First-principles data

HSE06 ΔSCF on r2SCAN+rVV10 geometries gives a surface O atom (bonded to Hf, and to Hf of the adsorbate; 0.1 Å above the adsorbate-free surface's top heavy atom) beside the adsorbed product of the step O-H* + O-HfCl3* → (O)2HfCl2* + HCl (earlier: HfCl4 binds at O-H and loses Cl as HCl) on hydroxylated monoclinic HfO2(-111), with 2.3 terminal OH and 2.3 bridging OH per nm² (coverage 0.76 per nm²) (remark: its lab check passed, but had no case like this; the product may have lower forms) an O 1s BE (vs. E_vac of the adsorbate-free surface, one-point calibration to experiment) of 535.09 eV and an O 1s BE shift from the substrate signal of -0.11 eV.
optB88-vdW//r2SCAN+rVV10 gives MoOF4 adsorbed on a full inhibitor layer of bis(dimethylamino)dimethylsilane (bound by SiMe2(NMe2)2 → SiC4H12N* + C2H6N*; 1.3 per nm²), less one molecule per cell, on clean (110) surface of tungsten (1.48 nm² supercell) (remark: not checked against measurements) an energy change on adsorption of the intact molecule (negative if bound) of -4.08 eV.
PBE0-D3(BJ) on r2SCAN+rVV10 geometries predicts that the reaction La-O + HF → La-F + H-O of one molecule with one La-O bond in amorphous La2Si2O7 (at one 2.45 Å bond picked as typical, with the attacked La bonded to 7 O, and the leaving O to 1 Si and 2 La at angles of 97° and 145° to the bond) (remark: the same calculation in r2SCAN+rVV10 missed its lab check on reaction energies; a learned potential made the glass; other bonds change too; the search is unsure in glasses with a metal; the molecule falls apart with no barrier) has a reaction energy relative to the gas-phase molecule and the pristine glass (negative = exothermic) of -0.48 eV.
r2SCAN ΔSCF on r2SCAN+rVV10 geometries gives a Zn atom (in Cl3HfOZn; bonded to O, and to O of the surface) of the adsorbed product of the step Zn-O-H* + HfCl4 → Zn-O-HfCl3* + HCl (earlier: ZnMe2 binds at O-H and loses Me as CH4, then H2O replaces the grafted group's Me with OH, releasing CH4) on α-cristobalite SiO2(101) with 4.9 single silanols per nm² (coverage 0.61 per nm²) (remark: its lab check passed, but had no case like this; its calibration, in a metal, may not carry over; the product may have lower forms) a Zn 2p3/2 BE (vs. E_vac of the adsorbate-free surface, one-point calibration to experiment) of 1028.24 eV.
LAK on r2SCAN geometries predicts that an In atom (bonded to 5 O; to 6 O without the defect; 3.32 Å from the defect) at interstitial H (charge -1; as H on metal; nearest metals Zn at 1.6 Å, In at 1.8 Å, Zn at 3.0 Å, Ga at 3.2 Å and In at 3.3 Å) in InGaZnO4 (amorphous, quench rate = 270 K/ps) (remark: such values missed their lab check, which had only other elements; a learned potential made the glass; usually not the lowest form at this charge; includes a lasting rearrangement of the glass) has a ¹¹⁵In C_Q of 257 MHz.
DFT-r2SCAN gives In_Ga at an a-type edge threading dislocation in GaN in P63mc (Burgers vector 1/3⟨11-20⟩, line along [0001], glide plane (1-100), core structure: 5/7 ring, one defect per 10.4 Å of line) (remark: not checked against measurements; the core itself may hold these carriers) a Fermi level above the bulk VBM at which the defect at the core changes between charge states 0 and -1 of 1.86 eV.
HSE06-D3(BJ)//r2SCAN+rVV10 gives the reaction Hf* + 4 F* + 2 Sn(acac)2(g) → HfF2(acac)2(g) + 2 SnF(acac)(g) at the added Hf atom (originally bonded to 6 F) on HfF4(100) with an extra HfF4 formula unit (1.52 nm² surface cell) (remark: r2SCAN+rVV10 missed its lab check on which materials etch) an energy of the overall reaction per atom removed of 0.68 eV.
LAK ΔSCF on r2SCAN geometries predicts that an O atom (neighbours Ga at 1.86 Å (which has 5 O), Zn at 1.88 Å (4 O), In at 2.20 Å (5 O); 3.08 Å from the defect) at an O vacancy (charge 0; the missing O was bonded to 3 In; nearest metals In at 1.8 Å, In at 2.0 Å, In at 2.6 Å, Ga at 3.4 Å and Ga at 4.0 Å) in amorphous InGaZnO_x (In/Ga/Zn molar ratio 1/2/1) (remark: not checked against measurements; a learned potential made the glass; includes a lasting rearrangement of the glass) has an oxygen 1s core-level binding energy minus its mean value in the film without defects of -1.12 eV.